Q: What does DFT-PBEsol give for the (001) facet of epsilon-FeSi-type NiSi (6.7 Å thin film)?
A: The WF is 4.7 eV.
In experiments on NiSi (Pnma), the work function is 4.7 eV.

Task: estimate the DFT-PBE result for a neutral Ru vacancy (V_Ru) in RuPd4AlI2 in No. 139 (relative to the pure elements, supercell of 32 atoms) (remark: doubtful: it includes the strain energy of another functional's geometry).
Answer: energy of formation 0.4 eV

Q: What does DFT-PBE give for neutral interstitial B (B_i) in AlCu in No. 187 (36-atom host supercell)?
A: The largest atomic shift in the host crystal is 0.408 angstrom.

Q: What does DFT-PBE give for Br at the Te position (Br_Te) (next to 4 Hg) in CdHg2Te3 in No. 156 (1 of 12 replaced) (remark: doubtful)?
A: The ΔE_sub is -0.1 eV.

Q: What does DFT (LDA) give for Br substituting for Te in Mg2TeSe in P-4m2 (1 in 8) (remark: doubtful: it includes the strain energy of another functional's geometry)?
A: The ΔE_sub is 0.1 eV.

Task: estimate the DFT-PBEsol result for a neutral N vacancy (V_N) (site 2 of 4) in InAl3N4 in No. 156 (32-atom host supercell).
Answer: average outward displacement of the defect's nearest neighbors 0.051 angstrom and largest atomic shift in the host crystal 0.249 angstrom

Task: estimate the DFT-PBE result for high-temperature clinoenstatite (MgSiO3) in No. 15.
Answer: ΔEf -2.8 eV per atom
Measurements on MgSiO3 (orthoenstatite, Pbca) find a formation enthalpy of -1546.3 kJ/mol, or -3.2052 eV/atom (298 K, calorimetry).

Q: What does DFT-PBE give for the (010) surface of PtNi2Al3 in Cmmm (18.5 Å film)?
A: The WF is 4.9 eV.

Task: estimate the vdW-DF result for the (11-20) facet of HfZrCN in No. 160 (9.8 Å thin film).
Answer: WF 2.9 eV

Q: What does DFT (r2SCAN) give for the (11-20) facet of Ga2NAs in No. 156 (5.4 Å thin film)?
A: The ionisation energy is 5.2 eV.

Q: What does RPBE give for the (100) facet of SnSi2 in No. 141 (d_slab = 4.1 Å, hydrogen termination)?
A: The electron affinity (EA) is 3.2 eV.

Q: What does DFT-PBE give for W2MoN3 in P-6m2 (remark: doubtful: it includes the strain energy of another functional's geometry)?
A: The ΔEf is -0.4 eV per atom.

Q: What does DFT (LDA) give for a neutral Sb vacancy (V_Sb) in In2AlAs2Sb in No. 156 (relative to the pure elements, supercell of 24 atoms) (remark: doubtful: it includes the strain energy of another functional's geometry)?
A: The energy of formation is 2.1 eV.

Q: What does DFT-PBE give for the (001) facet of NaLuO2 in No. 141 (5.0 Å thin film)?
A: The ionisation energy is 4.6 eV.

Task: estimate the DFT (LDA) result for the (11-20) facet of WC-type MoC (7.3 Å thin film).
Answer: near-Fermi-level density of states (DOS, window half-width ≈ 0.2 eV) 0.440 states/eV per atom

Task: estimate the Stillinger-Weber (force field) result for Zn4TeSe2S in No. 111.
Answer: vt (polycrystal) 2.550 km s⁻¹ and Debye characteristic temperature from elastic data 296.1 K